Within r²SCAN, a neutral C interstitial in Ta5TiC5Si in Cm (36-atom cell, from the pure elements) is found to have a defect formation energy of 1.74 eV.
A neutral Y monovacancy (V_Y) in Ga1 N1 Y3 in Pm-3m (40-atom simulation cell, with respect to the elemental phases) was studied in optB88-vdW (remark: doubtful: it includes the strain energy of another functional's geometry), where its defect formation energy equals 1.81 eV.
Neutral antisite Co on the Ru sublattice (Co_Ru) in Co1 Mo1 Ru1 Ti3 in P4mm (24-atom simulation cell, with respect to the elemental phases) was studied in WC (remark: doubtful: it includes the strain energy of another functional's geometry), where its defect formation energy equals 0.78 eV.
Within HSE06, a neutral Sc-on-Mg antisite in MgScNb2N4 in P2/m (32-atom cell, from the pure elements) (remark: doubtful: it includes the strain energy of another functional's geometry) is found to have a defect formation energy of -2.52 eV.
A neutral Rh vacancy in CuRhSiS4 in Imma (56-atom cell, from the pure elements) was studied in r2SCAN+D3(BJ)-ATM+SOC (remark: doubtful: it includes the strain energy of another functional's geometry), where its defect formation energy equals 4.24 eV.
Within r2SCAN+SOC, a neutral Ta vacancy (5-fold site) in Sc2Ta3C4 in C2/m (27-atom cell, from the pure elements) is found to have a defect formation energy of 5.47 eV.
The neutral He interstitial (He_i) in As2 Cu2 Hf1 in P-3m1 (30-atom simulation cell, with respect to the elemental phases) was studied in PET-OMAD-S (machine-learned potential), where its defect formation energy equals 1.11 eV.
Neutral antisite P on the Pd sublattice (P_Pd) (4-fold site) in La2 P3 Pd4 in C2 (36-atom simulation cell, with respect to the elemental phases) was studied in PBEsol, where its defect formation energy equals 2.06 eV.
Within HSE06, neutral antisite Au on the Pt sublattice (Au_Pt) (next to 4 Cu and 8 Pt) in Au1 Cu1 Pt4 in P4/mmm (24-atom simulation cell, with respect to the elemental phases) (remark: doubtful: it includes the strain energy of another functional's geometry) is found to have a defect formation energy of 0.11 eV.
Within HSE06, the neutral Al self-interstitial (Al_i) in Al2 Ca1 Si2 in P63/mmc (30-atom simulation cell, with respect to the elemental phases) (remark: doubtful: it includes the strain energy of another functional's geometry) is found to have a defect formation energy of 1.42 eV.
Within HSE06, neutral antisite Ta on the W sublattice (Ta_W) in Hf1 Si2 Ta1 W2 in Fmm2 (36-atom simulation cell, with respect to the elemental phases) (remark: doubtful: it includes the strain energy of another functional's geometry) is found to have a defect formation energy of -0.93 eV.
Within HSE06, a neutral Cl monovacancy (V_Cl) in lithium chloride (LiCl) in F-43m (in the chlorine-rich limit, using a cell of 54 atoms) (remark: doubtful: it includes the strain energy of another functional's geometry) is found to have a defect formation energy of 4.85 eV.
Within r2SCAN+rVV10, neutral antisite Zn on the Sn sublattice (Zn_Sn) in Mg3 Sn1 Zn2 in P4/mmm (54-atom simulation cell, with respect to the elemental phases) (remark: doubtful) is found to have a defect formation energy of 0.45 eV.
Within r2SCAN+SOC, neutral antisite Mo on the Nb sublattice (Mo_Nb) in Mo5 Nb1 in C2/m (in the niobium-rich limit, using a cell of 36 atoms) (remark: doubtful: it includes the strain energy of another functional's geometry) is found to have a defect formation energy of 0.31 eV.
Within OFR2, a neutral Ag-on-Y antisite in SrYAgSTe2 in Cmcm (36-atom cell, from the pure elements) (remark: doubtful: it includes the strain energy of another functional's geometry) is found to have a defect formation energy of 5.47 eV.
Within LAK, neutral antisite C on the N sublattice (C_N) in C1 N1 Nb2 in P-6m2 (32-atom simulation cell, with respect to the elemental phases) (remark: doubtful: it includes the strain energy of another functional's geometry) is found to have a defect formation energy of 1.58 eV.
A neutral Pb monovacancy (V_Pb) (site 3 of 3) in Cd1 Pb1 S2 in P1 (24-atom simulation cell, with respect to the elemental phases) was studied in LDA (remark: doubtful: it includes the strain energy of another functional's geometry), where its defect formation energy equals 2.48 eV.
Within PET-OMat-S (machine-learned potential), neutral antisite Si on the Rh sublattice (Si_Rh) (11-fold site) in Nb1 Rh5 Si1 in P4/mmm (28-atom simulation cell, with respect to the elemental phases) is found to have a defect formation energy of -0.47 eV.
A neutral Cd monovacancy (V_Cd) in Cd1 Pb1 Se2 in R3m (28-atom simulation cell, with respect to the elemental phases) was studied in LDA (remark: doubtful: it includes the strain energy of another functional's geometry), where its defect formation energy equals 2.83 eV.
A neutral In-on-Zn antisite in ZnInF5 in C2/c (28-atom cell, from the pure elements) was studied in PBEsol, where its defect formation energy equals 0.89 eV.
Within rVV10, neutral antisite Se on the Sn sublattice (Se_Sn) (site 2 of 3) in Pt1 S4 Se4 Sn3 in P1 (24-atom simulation cell, with respect to the elemental phases) is found to have a defect formation energy of 1.66 eV.
Within N12, neutral antisite Ru on the Ir sublattice (Ru_Ir) in Ir1 O4 Ru1 in Cmmm (24-atom simulation cell, with respect to the elemental phases) is found to have a defect formation energy of -0.69 eV.
Within r²SCAN, neutral antisite Al on the Ti sublattice (Al_Ti) (next to 4 Al, 6 Nb and 4 Ti) in Al2 Nb2 Ti3 in R-3m (28-atom simulation cell, with respect to the elemental phases) is found to have a defect formation energy of -0.41 eV.
Within r²SCAN, a neutral P monovacancy (V_P) in P2 Pd7 Sc1 in I4/mmm (30-atom simulation cell, with respect to the elemental phases) is found to have a defect formation energy of 1.75 eV.
A neutral N monovacancy (V_N) (next to 6 Ta) in C1 N2 Ta2 W1 in P3m1 (24-atom simulation cell, with respect to the elemental phases) was studied in PET-OMAD-S (machine-learned potential), where its defect formation energy equals 3.99 eV.
A neutral Se monovacancy (V_Se) in Bi2 Mn1 Se4 in I41/amd (28-atom simulation cell, with respect to the elemental phases) was studied in HSE06 (remark: doubtful: it includes the strain energy of another functional's geometry), where its defect formation energy equals 1.76 eV.
Within LDA, a neutral As vacancy in nickeline (NiAs) in P63/mmc (32-atom cell, Ni-rich) (remark: doubtful: it includes the strain energy of another functional's geometry) is found to have a defect formation energy of 1.31 eV.
Within PBEsol, a neutral N monovacancy (V_N) (site 4 of 4) in C1 N4 Nb1 Ti4 in R3m (40-atom simulation cell, with respect to the elemental phases) is found to have a defect formation energy of 2.27 eV.
Within r²SCAN, a neutral C monovacancy (V_C) in C1 S1 Y2 in R-3m (28-atom simulation cell, with respect to the elemental phases) is found to have a defect formation energy of 1.24 eV.
Within r²SCAN, a neutral Ti monovacancy (V_Ti) (site 8 of 8) in Ge2 Ni1 Pt1 Ti2 in Pm (48-atom simulation cell, with respect to the elemental phases) is found to have a defect formation energy of 4.77 eV.
Neutral antisite Mg on the Sc sublattice (Mg_Sc) in In1 Mg1 Sc2 in Fm-3m (32-atom simulation cell, with respect to the elemental phases) was studied in r²SCAN, where its defect formation energy equals 0.50 eV.
A neutral Al monovacancy (V_Al) (next to 6 Al, 2 Co, 4 Ni and 2 Ru) in Al6 Co1 Ni2 Ru3 in Amm2 (24-atom simulation cell, with respect to the elemental phases) was studied in HSE06 (remark: doubtful: it includes the strain energy of another functional's geometry), where its defect formation energy equals 4.38 eV.